DFT (r2SCAN) gives antimony incorporated in the film on the silicon site surrounded by 6 titanium and 3 silicon atoms (site 9) in sample 1 of silicon contacted with amorphous Ti0.50Si0.50 a ΔV (doped − undoped) of 8.47 Å^3, a residual ΔE after dopant removal of 0.00032 eV and an unrecovered volume change after removing the dopant (magnitude) of 0.011 Å^3.
LDA (CP2K, on a learned potential's structure, mesh ang: 28, transmission mesh ang: 130) predicts that a (11-21) grain boundary in Ru with C in hole 1 has a RA product of 0.652 fΩ m².
r2SCAN (CP2K, on a learned potential's structure, mesh ang: 28, transmission mesh ang: 130) gives a Σ9(114) boundary in copper with carbon segregated to interstitial site 1 a RA product of 0.403 fΩ m².
r2SCAN (VASP, unrelaxed, k points: 2, spin orbit: False) predicts that In for Si in plane 3 (site 4, with 4 Si as neighbours) at a contact of amorphous Ti0.33Si0.67 on Si, sample 2 has an impurity segregation energy from the bulk of -0.93 eV and an electron barrier height shift of 0.530 eV.
kinetic Monte Carlo on BEEF-vdW (VASP, hop ceiling: 0.1) gives O on the Ru(0001) surface under +2% strain following a 14 L O2 exposure at 400 K a Θ(O) of 0.69 ML.
HSE06 (VASP, on relaxed structures, force limit: 0.01, relaxer: hse06) predicts that H migration in the +1 charge state along O-Si⁴⁺-O in a-SiO2 (model A, around site 100, Si-O-Si angles 144° and 140°) has a defect formation energy relative to the atom in c-Si and an equally charged host of -5.00 eV.
CCSD(T) at the basis limit predicts that the insertion of CH(NH2) into FH2Si-Cl has a prereactive complex binding energy of 3.47 kJ mol⁻¹, a ΔE‡_ins of -45.08 kJ mol⁻¹ and an overall reaction energy of -112.79 kJ mol⁻¹.
a tunnelling model on HSE06+SOC gives B for Si in plane 3 (site 2, with 4 Si as neighbours) at a contact of amorphous Ti0.50Si0.50 on Si, sample 10 a log10(contact resistivity in ohm-cm²) of -9.05.
r2SCAN (our DFT code, on VASP's structure) predicts that As for Si in plane 4 (site 1, with 4 Si as neighbours) at a contact of amorphous Co0.50Si0.50 on Si, sample 1 has an impurity segregation energy from the bulk of -0.74 eV and an electron barrier height shift of -0.520 eV.
PET-MAD (a learned potential, grain ang: 18, relaxed ang: 12) gives a Σ = 13 (134) rhodium grain boundary with S inserted into interstice 3 a segregation energy per point defect of -2.37 eV and a grain boundary excess volume of 0.593 Å.
r2SCAN (CP2K, on a learned potential's structure) gives Si hopping along O-Si⁴⁺-O at a rough Si(001)/SiO2 interface (around 22: Si-O-Si 145° and 130°) a defect formation energy relative to the atom in c-Si of 4.63 eV.
HSE06 (our DFT code, on a learned potential's structure, mesh ang: 32) predicts that the S-doped Mo Σ11(332) GB (interstitial site 2) has a segregation energy per point defect of -2.83 eV.
DFT (r2SCAN) predicts that C in a void of the film (site 1, with 3 Si as neighbours) at a contact of amorphous Co0.50Si0.50 on Si, sample 1 has a ΔV (doped − undoped) of 2.30 Å^3, a residual ΔE after dopant removal of 0.032 eV and an unrecovered volume change after removing the dopant (magnitude) of 0.89 Å^3.
r2SCAN (our DFT code, on a learned potential's structure, mesh ang: 24) gives the vacancy-containing Ir Σ9(221) GB (host atom missing from the site with large free volume) a segregation energy per point defect of -1.37 eV and an E_GB of 1.52 J m-2.
the mean of r2SCAN and BEEF-vdW predicts that chemisorbed O on 1 ML Pt/Pd(111) strained by +5% has an oxygen adsorption energy (θ = 1/4 ML) of -1.61 eV, a work function at 1/4 ML relative to the clean surface of 0.10 eV and a surface–subsurface layer swap energy with adsorbed O of -0.064 eV/atom.
BEEF-vdW (Quantum ESPRESSO, free layers: 2, k points: 12, layers: 4) predicts that oxygen on Pd_ML/Ir(111) has an oxygen adsorption energy (θ = 1/4 ML) of -0.84 eV and a differential adsorption energy of oxygen on going from 1/4 to 1/2 monolayer of -0.14 eV.
the mean of r2SCAN and BEEF-vdW predicts that oxygen on a monolayer of Cu on Ag on Cu(111) at +9% strain has an oxygen adsorption energy (θ = 1/4 ML) of -2.12 eV, a differential adsorption energy of oxygen on going from 1/4 to 1/2 monolayer of -1.13 eV and a surface–subsurface layer swap energy with adsorbed O of 0.65 eV/atom.
DFT (r2SCAN) predicts that silicon contacted by amorphous Ni0.50Si0.50 (sample 4) with Al in place of Si at site 3 of plane 2 (4 neighboring Si atoms) has a ΔV (doped − undoped) of 0.935 Å^3, a residual ΔE after dopant removal of 0.0012 eV and an unrecovered volume change after removing the dopant (magnitude) of 0.029 Å^3.
r2SCAN (our DFT code, free layers: 2, k points: 12, layers: 4) gives O adsorbed on monolayer Rh on Os/Ru(0001) under +3% strain an oxygen adsorption energy (θ = 1/4 ML) of -1.97 eV and a work function at 1/4 ML relative to the clean surface of 1.02 eV.
the mean of r2SCAN and BEEF-vdW predicts that oxygen on a monolayer of Pt on Ir(111), after 1 L of O2 at 450 K has a differential adsorption energy ΔE_diff of the last O adatoms of -0.64 eV and a mean E_ad of atomic oxygen of -0.57 eV.
CCSD(T) (PySCF, basis: cc-pV(T+d)Z) gives H3C–SiH3 bond insertion by Al(PH2) a triplet energy of the inserting species relative to its singlet of 175.84 kJ mol⁻¹.
HSE06+SOC predicts that silicon contacted by amorphous Mo0.33Si0.67 (sample 2) with Sn in place of Si at site 3 of plane 4 (4 neighboring Si atoms) has an impurity segregation energy from the bulk of 0.01 eV and an electron barrier height shift of -0.025 eV.
r2SCAN (VASP, four layers) gives O/Cu(111) at +2% strain an oxygen adsorption energy (θ = 1/4 ML) of -1.81 eV and an O–surface stretching frequency at 1/4 ML of 458 cm-1.
LDA (CP2K, on a learned potential's structure, mesh ang: 28, transmission mesh ang: 130) gives a Σ17(530) grain boundary in Mo with substitutional O at the loose site a RA product of 1.112 fΩ m².